DFT results

Task: estimate the DFT-PBE result for Pt3PdSiGe3 [Pm].
Answer: density of states N(E) averaged over approximately EF ± 0.2 eV 0.255 states/eV per atom

Task: estimate the DFT (LDA) result for VSnS3Se [P3m1].
Answer: density of states N(E) averaged over approximately EF ± 0.2 eV 0.432 states/eV per atom, degree of spin polarisation around EF 74.44 % and largest single-site spin moment (m_max) 1.083 Bohr magnetons

Task: estimate the vdW-DF-cx result for ZrTaNb2N4 [R-3m] (at 4 GPa).
Answer: density of states N(E) averaged over approximately EF ± 0.2 eV 0.387 states/eV per atom

Task: estimate the DFT-PBEsol result for NbMo2CrN4 [P2/m] (+0.75% uniaxial strain along [100]).
Answer: net magnetization 0.0 μB per atom

Q: What does DFT-PBEsol give for ZrWSi2 [Pmmm] (external pressure of 6 GPa)?
A: The volume is 15 Å³/atom.

Task: estimate the LAK result for Pd8Ge3Si [Pmm2] (at 4 GPa).
Answer: density of states N(E) averaged over approximately EF ± 0.4 eV 0.397 states/eV per atom

Task: estimate the DFT-r2SCAN result for Rb3K3NiO4 [P6_3mc].
Answer: largest single-site spin moment (m_max) 1.610 Bohr magnetons

Task: estimate the PET-OMAD-S (machine-learned potential) result for Nb2CSi [Pmc2_1].
Answer: enthalpy of formation -0.3 eV/atom